First-principles data

- wurtzite-derived Mg2SbN3: DD-r2SCANH calculated band gap 3.2 eV
- ZrTiNi2Si2 [R3m, #160]: RPA@r2SCAN heat of formation -0.7 eV per atom
- Ruddlesden–Popper Sr3V2O7 [I4/mmm, #139], +2.4% uniaxial strain parallel to [100]: r²SCAN volume 13 Å³ per atom
- HfZr2Se6 [P-31c, #163]: HSE06+D3 calculated band gap 1.0 eV
- Ba2RuBiO6 [Fm-3m]: r2SCAN+rVV10 (remark: not the ground state; doubtful: it includes the strain energy of another functional's geometry) heat of formation -2.2 eV per atom
- V7Zn [I4/mmm, #139]: HSE (remark: without LO-TO splitting) highest Γ-point phonon frequency 299 1/cm
- GaAl3N2P2 [P3m1, #156]: r²SCAN heat of formation -0.7 eV per atom
- Y2SnTe4 [Cm, #8], under 2 GPa: r²SCAN conduction-band effective mass 0.36 m₀
- ScO2 [C2/m, #12], biaxially strained by +1.2% in the (001) plane: r2SCAN+D3(BJ) calculated band gap 3.9 eV
- C8H9NOS [P-1, #2], under 3 GPa: GW (G0W0@r2SCAN) calculated minimum direct energy gap 5.574 eV
- CaGaPb [P63/mmc]: LDA electronic density of states near the Fermi level (within about 0.4 eV) 0.174 states/eV per atom
- VTe5 [Cmcm, #63]: SevenNet-l3i5 (machine-learned potential) (remark: doubtful: it includes the strain energy of another functional's geometry) heat of formation -0.2 eV per atom
- Al2S3 [I41md]: GW (G0W0@r2SCAN) calculated band gap 5.1 eV; vs measured: Al2S3 (P61): band gap 4.1 eV
- Ni4ZnO8 [R-3m, #166]: CHGNet 0.3.0 (machine-learned potential) elastic tensor component C44 18.30 GPa, ν (Hill average) 0.306, longitudinal acoustic velocity (polycrystalline average) 4.721 km s⁻¹, v_t (polycrystal) 2.494 km s⁻¹, Debye characteristic temperature from elastic data 376.1 K
- Sc3RuIr2Al3 [P-62m, #189]: GGA-PBEsol (remark: doubtful) electronic density of states near the Fermi level (within about 0.2 eV) 0.774 states/eV per atom
- MnCu3Fe6Al6 [C2], -0.5% biaxial strain in the (010) plane: GGA-PBEsol volume 11 Å³ per atom